| compound | space group | case | functional | remark | result |
|---|---|---|---|---|---|
| hexagonal perovskite NaBa3Ru2O9 | - | Mn-for-Ru substitution, 1 in 4 | vdW-DF2 | not the ground state | total magnetization of the cell 8.999 Bohr magnetons; largest local magnetic moment (spin contribution) 1.932 Bohr magnetons |
| trigonal Hf3Zr3NiSb2 | P31m, No. 157 | neutral Ni on the Hf site, 27-atom cell, from the pure elements | r2SCAN | - | defect formation enthalpy ΔHf 1.31 eV |
| rhombohedral Ta2Nb5 | R-3m, No. 166 | - | r2SCAN | - | cell parameter a 4.671 angstrom; c-axis lattice parameter 20.04 angstrom; ρ 10.87 g cm⁻³; mean nearest-neighbour distance 2.847 angstrom; minimum atomic pair distance r_min 2.837 angstrom |
| tetragonal RuIrCuAl | P4mm, No. 99 | - | PBEsol+DMFT | - | maximum dynamically screened moment of a d shell in the paramagnetic state 0.172 Bohr magnetons; largest unscreened (instantaneous) d-shell local moment 1.504 Bohr magnetons; quasiparticle mass enhancement 1/Z 1.098 |